Calculated properties

- MgBeSe$_{2}$ [I-42d, #122], (102) surface plane, terminated by Se over Mg$_{2}$Be$_{2}$Se$_{2}$, from the bulk band edges: r2SCAN meta-GGA VBM depth below vacuum 6.31 eV